First-principles data

## RuYSi in P4/nmm, tetragonal
DFT-HSE06 results
density of states within about 0.2 eV of the Fermi level: 0.480 states/eV per atom
shear modulus (Hill average): 68.83 GPa
Young's modulus (Hill average): 170.9 GPa
elastic constant C11: 241.7 GPa
elastic constant C12: 81.49 GPa
elastic constant C13: 62.79 GPa

## ReTaS3Te in P3m1, trigonal
optB86b-vdW results
density of states within about 0.2 eV of the Fermi level: 0.915 states/eV per atom
largest spin moment on one atom: 0.006 μB

## La6LuScO2 in Fm-3m, +0.5% biaxial strain in the (001) plane
DFT-HSE06 results
density of states within about 0.2 eV of the Fermi level: 0.678 states/eV per atom
energy relative to the unstrained cell: 0.415 meV/atom
mean in-plane stress, positive in tension: 0.460 GPa

## PdRhO2 delafossite, -3% strain along [11-20], no Poisson relaxation
DFT-PBEsol results
density of states within about 0.2 eV of the Fermi level: 0.156 states/eV per atom
mean Fermi velocity: 5.575 10⁵ m/s
energy relative to the unstrained cell: 8.110 meV/atom
uniaxial stress, positive in tension: -7.608 GPa

## MoHf2CN2 in Imm2, orthorhombic
DFT-PBEsol results
density of states within about 0.2 eV of the Fermi level: 0.392 states/eV per atom
shear modulus (Hill average): 151.5 GPa
Young's modulus (Hill average): 384.3 GPa
Drude plasma energy (mean over directions): 4.742 eV
resistivity times mean free path, ρλ (mean over directions): 12.23 10⁻¹⁶ Ω m²
Poisson's ratio (Hill average): 0.268

## TiAs in P63/mmc, +3% uniaxial strain along [11-20]
DFT-HSE06 results
density of states within about 0.2 eV of the Fermi level: 0.319 states/eV per atom
energy relative to the unstrained cell: 6.144 meV/atom
uniaxial stress, positive in tension: 4.283 GPa

## La2TaNb3Co4 in C222
BLYP results
density of states within about 0.2 eV of the Fermi level: 0.666 states/eV per atom

## SrMgCu2Zn2 in P-3m1
DFT-PBEsol results
density of states within about 0.2 eV of the Fermi level: 0.445 states/eV per atom
Drude plasma energy (mean over directions): 5.916 eV
Drude plasma energy (in the basal plane): 6.763 eV
Drude plasma energy (along c): 3.678 eV
resistivity times mean free path, ρλ (mean over directions): 11.75 10⁻¹⁶ Ω m²
resistivity times mean free path, ρλ (in the basal plane): 9.302 10⁻¹⁶ Ω m²

## MgAlB4 in P6/mmm
TM results
density of states within about 0.2 eV of the Fermi level: 0.114 states/eV per atom

## Heusler-type trimanganese silicide, -3.6% strain along [001], no Poisson relaxation
DFT-r2SCAN results
density of states within about 0.2 eV of the Fermi level: 0.454 states/eV per atom
mean Fermi velocity: 2.861 10⁵ m/s
spin polarisation near the Fermi level: -83.45 %
largest spin moment on one atom: 1.626 μB
measured: unstrained Mn3Si (Heusler type, Fm-3m): ordered moment = 2 μB (for Mn, Mn I site, approximate)

## Ca4La4IrRu in I4/mmm, +1% biaxial strain in the (001) plane, other dimensions held
r2SCAN+SOC results
density of states within about 0.2 eV of the Fermi level: 0.791 states/eV per atom

## φ-In2Ag, (001) plane strained biaxially by -1%
DFT-r2SCAN results
density of states within about 0.2 eV of the Fermi level: 0.368 states/eV per atom
mean in-plane stress, positive in tension: -1.147 GPa

## TaNb3Ni2 in Amm2, -0.8% biaxial strain in the (100) plane
BEEF-vdW results
density of states within about 0.2 eV of the Fermi level: 0.855 states/eV per atom
energy relative to the unstrained cell: 0.985 meV/atom
mean in-plane stress, positive in tension: -1.076 GPa

## Al3CuRh2 in P3m1, trigonal
DFT-HSE06 results
density of states within about 0.2 eV of the Fermi level: 0.476 states/eV per atom

## Ti2HfTe6 in P-31m, trigonal, (0001) plane strained biaxially by -3%
HSE06+D3(BJ) results
density of states within about 0.2 eV of the Fermi level: 0.317 states/eV per atom
mean in-plane stress, positive in tension: -3.313 GPa

## Sn2Cu5Au in I4/mmm, tetragonal, constrained to the AuCu5Ga2 lattice
WC results
density of states within about 0.2 eV of the Fermi level: 0.268 states/eV per atom

## NbTi2MoB4 in Amm2, on the lattice of NbW2MoB4
DFT-r2SCAN results
density of states within about 0.2 eV of the Fermi level: 0.290 states/eV per atom

## WNbS3Te in P3m1
HSE06+D3(BJ) results
density of states within about 0.2 eV of the Fermi level: 0.362 states/eV per atom
shear modulus (Hill average): 44.84 GPa
Young's modulus (Hill average): 111.0 GPa
elastic constant C11: 221.7 GPa
elastic constant C12: 48.65 GPa
elastic constant C13: 12.31 GPa

## ordered HgSe0.25Te0.75 in R-3m, rhombohedral
DFT-r2SCAN results
remark: doubtful
density of states within about 0.2 eV of the Fermi level: 0.532 states/eV per atom

## RhIn2 in I4/mcm
DFT-r2SCAN results
remark: doubtful
density of states within about 0.2 eV of the Fermi level: 0.481 states/eV per atom
shear modulus (Hill average): 48.23 GPa
Young's modulus (Hill average): 125.9 GPa
elastic constant C11: 189.4 GPa
elastic constant C12: 37.55 GPa
elastic constant C13: 76.68 GPa

## ordered Zr0.5Ti0.5Te2 in P2/m, monoclinic, [001] axis strained uniaxially by -3%
DFT (LDA) results
remark: doubtful
density of states within about 0.2 eV of the Fermi level: 0.389 states/eV per atom

## InBPSb in R3m, rhombohedral
r2SCAN+SOC results
density of states within about 0.2 eV of the Fermi level: 0.229 states/eV per atom

## CoIrNb in P63/mmc, hexagonal
LDA (VWN) results
density of states within about 0.2 eV of the Fermi level: 0.793 states/eV per atom

## AlCuMo in P4/nmm, tetragonal
DFT-r2SCAN results
density of states within about 0.2 eV of the Fermi level: 0.372 states/eV per atom
Drude plasma energy (mean over directions): 3.780 eV
Drude plasma energy (in the basal plane): 4.366 eV
Drude plasma energy (along c): 2.177 eV
resistivity times mean free path, ρλ (mean over directions): 16.76 10⁻¹⁶ Ω m²
resistivity times mean free path, ρλ (in the basal plane): 12.67 10⁻¹⁶ Ω m²